## reaction MoO(PhEt)* → Mo(PhEt)* + O* on Mo(321), PhEt: ethylbenzene
harmonic transition-state theory on RPBE//rev-vdW-DF2 results
log10 of the forward rate constant in s⁻¹ (200 °C): 3.0
log10 of the forward rate constant in s⁻¹ (300 °C): 4.7
log10 of the forward rate constant in s⁻¹ (400 °C): 5.9
log10 of the backward rate constant in s⁻¹ (300 °C, per site at unit coverages): 5.6